First-principles data

BiScO3 (space group C2/c) | HSE06, of the electrons alone, at long wavelengths | birefringence: 0.091 | refractive index: 2.196
barium rhodium arsenide (BaRhAs) (space group P2$_{1}$3, cubic) | r²SCAN+rVV10 | volume: 24.6 Å³ per atom
merenskyite (palladium ditelluride), (0001)-oriented surface | r2SCAN meta-GGA | work function: 4.83 eV
Mg7ZnSc16O32 (space group P-43m) | r²SCAN0 | volume: 11.8 Å³ per atom
NbV2C2 (space group R-3m), temperature: 1600 | PET-MAD | difference between the largest and the smallest expansion along the cell's axes, from 300 K to 1600 K, in dynamics under a universal potential: 4.9 10⁻⁶/K
CuW$_{7}$P$_{16}$O$_{56}$ (space group P$\bar{1}$, triclinic) | r²SCAN+U | shear modulus: 42 GPa | Young's modulus: 102 GPa
SrNiIn$_{4}$ intermetallic (space group Cmcm, orthorhombic) | r²SCAN+rVV10 | shear modulus: 34 GPa | Young's modulus: 86 GPa
Sc$_{5}$Ge$_{2}$Sb$_{2}$ (space group Cmce, orthorhombic) | r²SCAN+rVV10 | formation energy: -1.05 eV per atom
NbCa$_{2}$O$_{4}$Cl (space group Pbcm, orthorhombic), F$_{\mathrm{O}}$ | the study of a defect in HSE06 (on r²SCAN's structures) | defect's acceptor level by HSE06, above the valence-band top: 4.59 eV | defect's deepest level by HSE06, from the nearer band edge: 1.34 eV | dopant donor level below the conduction-band bottom, by HSE06: 1.34 eV
Al5As3Se3 (space group Pmm2) | HSE06 hybrid DFT | computed band gap: 2.03 eV
NbZrO$_{4}$F (space group P222$_{1}$, orthorhombic) | r2SCAN meta-GGA | static dielectric constant: 26.1
Cu$_{2}$C$_{3}$Se$_{3}$ (space group P$\bar{1}$, triclinic) | r2SCAN meta-GGA | volume: 16.7 Å³ per atom
NbO$_{5}$As (space group P4/n, tetragonal) | an optimally tuned hybrid (PBE-based, with a spin-orbit correction) | computed excess of the least direct gap over the band gap, by the optimally tuned hybrid: 0.22 eV
cerium zirconium oxide (Ce$_{3}$Zr$_{5}$O$_{16}$) (space group C222, orthorhombic) | r2SCAN meta-GGA | shear modulus: 44 GPa | Young's modulus: 121 GPa
Fe7Co2 (space group P-3m1), (01-12) surface | r2SCAN meta-GGA | surface energy: 2.71 J/m²
Sb2OSe2 (space group P4/nmm) | r²SCAN+rVV10 | formation energy: -0.58 eV per atom